Simulation summary

ZnN2O2F4 (space group C2/m) by the Bethe-Salpeter equation for an X-ray absorption spectrum (on r²SCAN's bands) → σ_abs at the first N K-edge XAS peak (BSE) 16.55 Mb